First-principles data

- Ru (0001), bare, RuO4 adsorbed on a full inhibitor layer of (dimethylamino)dimethyl(octyl)silane (bound by SiMe2(nOct)(NMe2) → SiC12H28N* + ½ H2; 1.9 per nm²), less one molecule per cell,, 10 Pa gas pressure, 1.57 nm² cell: transition-state theory on optB88-vdW//r2SCAN+rVV10 (remark: not checked against measurements; the reference layer relaxed to a lower form; with estimated vibrations) log10 θ$_{mol}$,eq (fractional, non-reactive) at 250 °C 0.0
- amorphous HfO$_{2}$ with 6.7 OH per 100 Å² of surface, H2O adsorbed on a full inhibitor layer of pivalic acid (bound by tBuCOOH + OH* → C5H9O2* + H2O; 3.3 per nm²), 10 Pa gas pressure, 1.19 nm² cell: transition-state theory on HSE06-D3(BJ)//r2SCAN+rVV10 (remark: r2SCAN+rVV10 missed its lab check on layers' densities and losses; includes a rearrangement of the surface; one patch of a glass that a learned potential made) log10 θ$_{mol}$,eq (fractional, non-reactive) at 250 °C -4.7
- amorphous TiO2 with 4.1 OH per nm², carrying the product of O-H* + RuCpEt(CO)2 → O-Ru(C5H5)(CO)2* + C2H6, H2 adsorbed, 1.46 nm² cell, gas at 10 Pa: transition-state theory on r2SCAN+rVV10 (remark: not checked against measurements; one patch of a glass that a learned potential made) log10 θ$_{mol}$,eq (fractional, non-reactive) at 250 °C -8.0
- Cu (110), bare, MoO2Cl2 adsorbed, 10 Pa gas pressure, 1.08 nm² cell: transition-state theory on rev-vdW-DF2//r2SCAN+rVV10 (remark: this method missed its lab check on desorption; a structure isn't fully relaxed) log10 θ$_{mol}$,eq (fractional, non-reactive) at 250 °C 0.0
- a-WO$_{3}$ with 4.1 OH/nm² (W native oxide model), tetrakis(dimethylamido)hafnium adsorbed on a full inhibitor layer of 3-hexyne (bound by hexyne + H* → C6H11*; 2.7 per nm²), 10 Pa gas pressure, 1.46 nm² cell: transition-state theory on r2SCAN+rVV10 (remark: not checked against measurements; a structure isn't fully relaxed; one patch of a glass that a learned potential made; with estimated vibrations) log10 θ$_{mol}$,eq (fractional, non-reactive) at 250 °C -8.9
- bare TiN(100), TiI4 adsorbed on a full inhibitor layer of butanethiol (bound by BuSH → C4H9S* + ½ H2; 5.6 per nm²), 1.78 nm² cell, gas at 10 Pa: transition-state theory on rev-vdW-DF2//r2SCAN+rVV10 (remark: not checked against measurements; its electronic state is in doubt; the reference layer relaxed to a lower form; with estimated vibrations) log10 θ$_{mol}$,eq (fractional, non-reactive) at 400 °C -11.5
- amorphous Al2O3 with 7.2 OH per nm², GaCl3 adsorbed on a full inhibitor layer of aniline (bound by aniline + OH* → C6H6N* + H2O; 4.5 per nm²), less one molecule per cell,, 1.11 nm² cell, gas at 10 Pa: transition-state theory on HSE06-D3(BJ)//r2SCAN+rVV10 (remark: not checked against measurements; it binds more strongly between the inhibitors; one patch of a glass that a learned potential made; rates may be too high at low temperature; the slab has a lower form; with estimated vibrations) log10 θ$_{mol}$,eq (fractional, non-reactive) at 250 °C -2.2
- W (110), bare, H2 adsorbed on a full inhibitor layer of trimethoxy(phenyl)silane (bound by SiPh(OMe)3 → SiC9H13O3* + ½ H2; 1.3 per nm²), 10 Pa gas pressure, 1.48 nm² cell: transition-state theory on r2SCAN+rVV10 (remark: this method missed its lab check on layers' densities and losses; some of the layer's molecules broke further as it was packed) log10 θ$_{mol}$,eq (fractional, non-reactive) at 250 °C -7.7